First-principles data

In10IrS10 (space group #55) / r²SCAN+rVV10 / DOS at E_F 0.045 per eV per atom
NbO4Sb (space group #8) / r2SCAN meta-GGA / mean Nb Bader volume 9.7 Å^3 / mean Sb Bader volume 20.8 Å^3 / mean O Bader volume 15.2 Å^3
BaF6PdSr (space group #41) / r2SCAN meta-GGA / calculated band gap 2.10 eV
Ba3O2Br (space group P21/m) / r²SCAN+rVV10 / mean Ba Bader volume 38.0 Å^3 / mean O Bader volume 21.1 Å^3 / mean Br Bader volume 43.6 Å^3
AsCa3N (space group #221) / GW (G0W0@r²SCAN) / calculated band gap 1.97 eV
Cu2Zn9Zr3 (space group #71) / r2SCAN meta-GGA / Zn–Zn nearest-neighbor distance 2.40 Å / first-neighbor distance r(Cu–Zn) 2.48 Å / first-neighbor distance r(Zr–Cu) 2.86 Å / first-neighbor distance r(Zr–Zn) 2.93 Å
Ta4Pt5Ge5 (space group I-4) / r2SCAN meta-GGA / formation energy per atom -0.53 eV atom⁻¹
Bi3Sb4Sn (space group #38) / r²SCAN+rVV10 / ρ × λ (worst axis) 55.4 ×10⁻¹⁶ Ω m²